gas-phase ligand-exchange reaction MoOCl₄ + AlH₃ → MoH(O)Cl₃ + AlH₂Cl by CCSD(T)//ωB97X-D3(BJ) (ωB97X-V for some structures) (remark: not checked against measurements; its basis overbinds saddles with such heavy atoms, so the barrier is probably too low) → relative enthalpy ΔH of the singlet TS in step 2 of 2 at 298 K (separated reactants as zero) -95.9 kJ/mol